Computed values

otherwise H-covered Si(001)-2×1, with its top layer of Ge, band of the symmetric Ge-B stretch of BH2 bonded to two Ge (one mode per cell) at the reacting site after the step B2H6(g) → BH3* + BH3(g) (at the two atoms of one dimer (bare Ge and bare Ge)), 2.4 nm² cell; rev-vdW-DF2 (remark: the product may have lower forms); bond length averaged over the stretching bonds: 2.194 angstrom